Computed values

Au4Ag5 [I4/mmm, #139] by SevenNet-0 (machine-learned potential) -> minimum optical phonon frequency ω_min at the Γ point (imaginary modes negative) 55.47 1/cm
CaRuC [P4/nmm, #129], at 1.5 GPa by LDA -> D(E) averaged from about 0.2 eV below to about 0.2 eV above E_F 0.442 states/eV per atom
Ti5NbIr6 [Immm, #71] by HSE06 -> calculated VBM–CBM gap 0.0 eV
PtHgF6 [R-3, #148], on the lattice of NiHgF6 by HSE06 -> calculated VBM–CBM gap 3.9 eV
Y3NbO7 [Pnma] by HSE06 -> formation energy per atom -3.5 eV/atom
RbTlP [C2/m, #12] by PBEsol -> minimum optical phonon frequency ω_min at the Γ point (imaginary modes negative) 59.46 1/cm
gray arsenic, +2.4% biaxial strain in the (0001) plane, other dimensions held by rev-vdW-DF2 -> elastic strain energy 12.55 meV atom⁻¹, direction-averaged in-plane stress σ_ip (positive for tension) 3.752 GPa
Hf2NbGa [Cmcm], on the lattice of Hf2NbAl by HSE06 -> calculated VBM–CBM gap 0.0 eV